Simulation summary

1. tetragonal Br1 Cl1 Eu2 F2 (P4mm, no. 99): DFT (r2SCAN) area fraction of {001} facets in the Wulff shape 55 %
2. tetragonal As1 S1 U1 (P4/nmm, no. 129): DFT (r2SCAN) area fraction of {001} facets in the Wulff shape 34 %
3. Eu2AsSe (P4/mmm): r2SCAN+rVV10 area fraction of {001} facets in the Wulff shape 33 %
4. tetragonal Np1 O1 S1 (P4/nmm, no. 129): DFT (r2SCAN) area fraction of {001} facets in the Wulff shape 34 %